Computed values

When Ga$_{18}$S$_{6}$Se$_{11}$Te (P31m) is calculated with HSE06+D3, the a-axis length is 6.438 Å and the unit-cell edge length c is 24.26 Å.